First-principles data

Ag2GaS3 (silver gallium sulfide) [Imm2, #44] by r2SCAN meta-GGA → Ag 4d PDOS at EF (states/eV/Ag atom) 0.40, Ga 4s PDOS at EF (states/eV/Ga atom) 0.003, Ga 4p PDOS at EF (states/eV/Ga atom) 0.025, S 3p PDOS at EF (states/eV/S atom) 0.66
Ti-Cr-Rh-Al compound TiCrRhAl [F-43m, #216] by r2SCAN meta-GGA → Ti 3d PDOS at EF (states/eV/Ti atom) 0.83, Cr 3d PDOS at EF (states/eV/Cr atom) 1.73, Rh 4d PDOS at EF (states/eV/Rh atom) 0.31, Al 3p PDOS at EF (states/eV/Al atom) 0.074
Sc-Mg-Zn compound Sc5MgZn3 [P63/mcm, #193] by r2SCAN meta-GGA → Sc 3d PDOS at EF (states/eV/Sc atom) 1.32, Zn 3d PDOS at EF (states/eV/Zn atom) 0.017
BiP2Sc6Te3 [C2/m, #12] by r2SCAN meta-GGA → Sc 3d PDOS at EF (states/eV/Sc atom) 0.59, Bi 6s PDOS at EF (states/eV/Bi atom) 0.004, Bi 6p PDOS at EF (states/eV/Bi atom) 0.077, P 3p PDOS at EF (states/eV/P atom) 0.026, Te 5s PDOS at EF (states/eV/Te atom) 0.002, Te 5p PDOS at EF (states/eV/Te atom) 0.053
Ca2MnCu3As4 [P-4m2] by r2SCAN meta-GGA → Ca 3d PDOS at EF (states/eV/Ca atom) 0.076, Mn 3d PDOS at EF (states/eV/Mn atom) 0.057, Cu 3d PDOS at EF (states/eV/Cu atom) 0.069, As 4s PDOS at EF (states/eV/As atom) 0.020, As 4p PDOS at EF (states/eV/As atom) 0.18
Hf4NiGe4 (hafnium nickel germanide) [C2/m, #12] by r2SCAN meta-GGA → Hf 5d PDOS at EF (states/eV/Hf atom) 0.70, Ni 3d PDOS at EF (states/eV/Ni atom) 0.83, Ge 4s PDOS at EF (states/eV/Ge atom) 0.011, Ge 4p PDOS at EF (states/eV/Ge atom) 0.12
HfNb6Sn6 [P6/mmm] by r2SCAN meta-GGA → Hf 5d PDOS at EF (states/eV/Hf atom) 0.47, Nb 4d PDOS at EF (states/eV/Nb atom) 0.66, Sn 5s PDOS at EF (states/eV/Sn atom) 0.010, Sn 5p PDOS at EF (states/eV/Sn atom) 0.079
Y2MgCu3Ge4 (yttrium magnesium copper germanide) [P-4m2, #115] by r2SCAN meta-GGA → Y 4d PDOS at EF (states/eV/Y atom) 0.37, Cu 3d PDOS at EF (states/eV/Cu atom) 0.11, Ge 4s PDOS at EF (states/eV/Ge atom) 0.045, Ge 4p PDOS at EF (states/eV/Ge atom) 0.28
Hf-Ta-Ni compound HfTa3Ni2 [Fmm2, #42] by r2SCAN meta-GGA → Hf 5d PDOS at EF (states/eV/Hf atom) 0.90, Ta 5d PDOS at EF (states/eV/Ta atom) 1.05, Ni 3d PDOS at EF (states/eV/Ni atom) 0.41
V-W-Rh compound V5W4Rh [P4/mmm, #123] by r2SCAN meta-GGA → V 3d PDOS at EF (states/eV/V atom) 0.72, W 5d PDOS at EF (states/eV/W atom) 0.37, Rh 4d PDOS at EF (states/eV/Rh atom) 0.69
Yb2ZnOsO6 (ytterbium zinc osmium oxide) [C2/m, #12] by r2SCAN meta-GGA → Yb 5d PDOS at EF (states/eV/Yb atom) 0.040, Yb 4f PDOS at EF (states/eV/Yb atom) 4.46, Zn 3d PDOS at EF (states/eV/Zn atom) 0.004, Os 5d PDOS at EF (states/eV/Os atom) 0.35, O 2p PDOS at EF (states/eV/O atom) 0.050
Ni-Rh-Zn compound Ni4Rh4Zn [I4/mmm, #139] by r2SCAN meta-GGA → Ni 3d PDOS at EF (states/eV/Ni atom) 0.75, Rh 4d PDOS at EF (states/eV/Rh atom) 0.72, Zn 3d PDOS at EF (states/eV/Zn atom) 0.014
Ta-Pd-Cu compound TaPd12Cu6 [R-3, #148] by r2SCAN meta-GGA → Ta 5d PDOS at EF (states/eV/Ta atom) 0.45, Pd 4d PDOS at EF (states/eV/Pd atom) 0.30, Cu 3d PDOS at EF (states/eV/Cu atom) 0.13
Cr-Ir compound Cr3Ir5 [Amm2, #38] by r2SCAN meta-GGA → Cr 3d PDOS at EF (states/eV/Cr atom) 0.65, Ir 5d PDOS at EF (states/eV/Ir atom) 0.46
La8C8Cl5 [P21/c] by r2SCAN meta-GGA → La 5d PDOS at EF (states/eV/La atom) 0.44, La 4f PDOS at EF (states/eV/La atom) 0.11, C 2p PDOS at EF (states/eV/C atom) 0.24, Cl 3p PDOS at EF (states/eV/Cl atom) 0.018
La-Rh-Ga compound La3Rh2Ga9 [Immm, #71] by r2SCAN meta-GGA → La 5d PDOS at EF (states/eV/La atom) 0.43, La 4f PDOS at EF (states/eV/La atom) 0.061, Rh 4d PDOS at EF (states/eV/Rh atom) 0.65, Ga 4s PDOS at EF (states/eV/Ga atom) 0.020, Ga 4p PDOS at EF (states/eV/Ga atom) 0.19
Ti-Mo-Au compound Ti2MoAu [P4/mmm, #123] by r2SCAN meta-GGA → Ti 3d PDOS at EF (states/eV/Ti atom) 0.90, Mo 4d PDOS at EF (states/eV/Mo atom) 0.54, Au 5d PDOS at EF (states/eV/Au atom) 0.14
Zr2AuB2 [Cmmm] by r2SCAN meta-GGA → Zr 4d PDOS at EF (states/eV/Zr atom) 0.79, Au 5d PDOS at EF (states/eV/Au atom) 0.15, B 2p PDOS at EF (states/eV/B atom) 0.15
ScHf4Al [C2/m] by r2SCAN meta-GGA → Sc 3d PDOS at EF (states/eV/Sc atom) 0.57, Hf 5d PDOS at EF (states/eV/Hf atom) 0.76, Al 3p PDOS at EF (states/eV/Al atom) 0.24
Ca2Pt4Ga3Sb [P-4m2] by r2SCAN meta-GGA → Ca 3d PDOS at EF (states/eV/Ca atom) 0.35, Pt 5d PDOS at EF (states/eV/Pt atom) 0.37, Ga 4s PDOS at EF (states/eV/Ga atom) 0.076, Ga 4p PDOS at EF (states/eV/Ga atom) 0.45, Sb 5s PDOS at EF (states/eV/Sb atom) 0.043, Sb 5p PDOS at EF (states/eV/Sb atom) 0.43
Ca5Y3S8 (calcium yttrium sulfide) [R-3m, #166] by r2SCAN meta-GGA → Ca 3d PDOS at EF (states/eV/Ca atom) 0.27, Y 4d PDOS at EF (states/eV/Y atom) 0.92, S 3p PDOS at EF (states/eV/S atom) 0.050
Fe-Pt-Ag compound FePt5Ag2 [I4/mmm, #139] by r2SCAN meta-GGA → Fe 3d PDOS at EF (states/eV/Fe atom) 0.50, Pt 5d PDOS at EF (states/eV/Pt atom) 0.51, Ag 4d PDOS at EF (states/eV/Ag atom) 0.069
Zr-Cu-Al compound Zr4CuAl [P4/mcc, #124] by r2SCAN meta-GGA → Zr 4d PDOS at EF (states/eV/Zr atom) 1.45, Cu 3d PDOS at EF (states/eV/Cu atom) 0.17, Al 3p PDOS at EF (states/eV/Al atom) 0.44
Ge2La6SbTe3 [C2/m, #12] by r2SCAN+rVV10 → Te 5s PDOS at EF (states/eV/Te atom) 0.001, Te 5p PDOS at EF (states/eV/Te atom) 0.042